{"formula": "amorphous SiO2 with a surface OH concentration of 4.1 per nm²", "case": "reaction O-H* + SiMe3(NHSiMe3) → O-SiMe3* + SiMe3(NH2) (first ligand exchange), 1.45 nm² cell", "xc": "r2SCAN+rVV10", "remark": "one patch of a glass that a learned potential made", "d_Si-O (new bond, final state) [Å]": 1.69, "d_H-O (new bond, final state) [Å]": 0.97}
{"formula": "the reaction CH3CH(CH3)CH3* → CH3C(CH3)CH3* + H* on Ru(0001)", "xc": "rev-vdW-DF2", "remark": "not checked against measurements", "surface reaction energy ΔE, each adsorbate in its own cell [eV]": 0.03}
{"formula": "cubic cadmium telluride CdTe", "sg": "F-43m", "case": "Te-site Sb at a perfect (undissociated) screw dislocation, Burgers vector 1/2⟨110⟩, line along ⟨110⟩, core structure: shuffle set, in the middle of a six-membered ring, one defect per 18.5 Å of line", "xc": "HSE06 on r2SCAN geometries", "remark": "not checked against measurements", "stable q (core site, E_F − E_V = E_g/2) [e]": 1, "lowest-formation-energy charge state in the bulk crystal, E_F at midgap [e]": -1, "charge transition level ε(+1/-1) at the dislocation core, relative to the bulk VBM [eV]": 1.01, "ε(0/-1) − E_VBM in the bulk [eV]": 0.34}
{"formula": "CoSi2", "sg": "Fm-3m", "case": "Sb on Si's site", "xc": "PBEsol", "remark": "not checked against measurements", "ΔE_f relative to the most stable Sb site (Co-rich limit set by E_f = 0 for a native defect) [eV]": 0.00, "ΔE_f relative to the most stable Sb site (Si-rich limit set by E_f = 0 for a native defect) [eV]": 0.00, "formation energy above that of the most favorable Sb site, for chemical potentials at the middle of their allowed range [eV]": 0.00}
{"formula": "single Cr atom on freestanding monolayer 1H-MoSe2 with one Mo and its six coordinating Se atoms removed", "xc": "HSE06+rVV10 on r2SCAN+rVV10 geometries", "remark": "not checked against measurements; the empty opening is metastable; a trap on the path costs more to leave; assumes that the spin changes freely; leaving the opening costs more", "trans-sheet penetration energy barrier measured from the as-landed position [eV]": 0.22}
{"formula": "As DB (AsGaIn back-bonded) near Al2O3/In0.5Ga0.5As(001) with As termination", "case": "1.4 Å into the In0.5Ga0.5As from interface 2, the lower As-terminated (001) face of In0.5Ga0.5As against Al2O3, total charge 0, reaction: As-H → bare As + H in a nearby bond", "xc": "RPBE", "remark": "one path at one site in one model; the bonds that change differ from those named; not checked against measurements", "activation energy for the reverse reaction, E_a,r [eV]": 1.23}
{"formula": "orthorhombic scandium silicide ScSi", "sg": "Cmcm", "case": "chlorine interstitial defect (Cl_{i})", "xc": "r²SCAN", "remark": "not checked against measurements", "ΔE_f relative to the most stable Cl site (Sc-rich limit set by E_f = 0 for a native defect) [eV]": 3.61, "ΔE_f relative to the most stable Cl site (Si-rich limit set by E_f = 0 for a native defect) [eV]": 0.89, "formation energy above that of the most favorable Cl site, for chemical potentials at the middle of their allowed range [eV]": 1.81}
{"formula": "tetragonal (P42/nmc) phase of ZrO2 doped with Zn on 3.12% of cation sites, with 1.56% of the O sites vacant for charge compensation", "case": "clamped to the polar phase's (001) plane at 0% biaxial strain, in its own lowest orientation, one quasi-random Zr31ZnO63 cell", "xc": "LDA", "remark": "the same calculation in r2SCAN+rVV10 missed its lab check", "⟨ε^S⟩, static relative permittivity": 43.3, "static ε_zz at fixed strain, z along the film normal and the fourfold axis normal to z": 55.2, "lowest principal clamped static permittivity ε^S": 20.1, "intermediate principal static κ at fixed strain": 54.3, "largest principal low-frequency dielectric constant, clamped (fixed strain)": 55.6}